| compound | symmetry | case | theory | remark | ΔHf [eV per atom] | observed |
|---|---|---|---|---|---|---|
| U3O8 | P-31m, trigonal | - | DFT-r2SCAN | - | -3.2 | U3O8 (alpha): formation enthalpy -3574.8 kJ/mol, or -3.3682 eV/atom (298 K) |
| Ti4CuAl | P4/mmm, tetragonal | - | PET-OMat-S (machine-learned potential) | - | -0.2 | - |
| C13H6F4O4Se | P212121, orthorhombic | - | SevenNet-0+D3(BJ) (machine-learned potential) | - | -0.5 | - |
| La3AsS | P21/m, monoclinic | - | DFT-PBEsol | - | -1.4 | - |
| Hf2S2SeTe | Pm, monoclinic | - | rVV10 | - | -1.2 | - |
| CuInSeS | P1 | P1 order with 58% unlike pairs | DFT-r2SCAN | - | -0.6 | - |
| H4Hg2N2BrCl | Pmm2 | - | HSE06+D3(BJ) | doubtful: it includes the strain energy of another functional's geometry | -0.4 | - |
| BaNbAs2O8 | P-3m1 | - | DFT-r2SCAN | - | -2.1 | - |
| CaNi2AlAs | I-4m2, tetragonal | - | BEEF-vdW | - | -0.4 | - |
| HgPbS | P3m1, trigonal | - | DFT-PBEsol | doubtful: it includes the strain energy of another functional's geometry | -0.2 | - |
| Ir7Sn | Fm-3m, cubic | - | DFT-HSE06 | doubtful: it includes the strain energy of another functional's geometry | -0.1 | - |
| SrPtSn | P213 | - | SG4 | - | -0.8 | - |
| Mn4Al3 | I4/mmm | - | PET-OMat-S (machine-learned potential) | - | -0.2 | - |
| Cd3Mg4SSe6 | Cm, monoclinic | - | DFT-PBEsol | - | -0.9 | - |
| HfRhGe | Pnma, orthorhombic | - | r²SCAN+rVV10 | - | -1.0 | - |
| Pt3SSe3Te2 | Cm, monoclinic | - | rev-vdW-DF2 | - | -0.4 | - |
| MoCoPt2 | P4/mmm, tetragonal | - | DFT-r2SCAN | doubtful: it includes the strain energy of another functional's geometry | -0.1 | - |
| Ta2VN3 | P-6, hexagonal | - | PET-OMat-S (machine-learned potential) | - | -1.1 | - |
| ScAl3P4S12Se4 | P1, triclinic | - | rVV10 | doubtful: it includes the strain energy of another functional's geometry | -0.7 | - |
| TaMoSi | P-62m, hexagonal | - | PET-OMat-S (machine-learned potential) | - | -0.5 | - |
| GeCl2F2 | Fdd2, orthorhombic | - | r²SCAN+D3(BJ) | - | -1.8 | - |
| BiSb5Se6Te3 | P3m1, trigonal | - | r²SCAN+D3(BJ) | - | -0.2 | - |
| WTiCrC3 | P-6m2 | P-6m2 order with 0% unlike pairs | PET-OMat-S (machine-learned potential) | - | -0.1 | - |
| Au4Ge | I4/m | - | r²SCAN+SOC | - | 0.1 | - |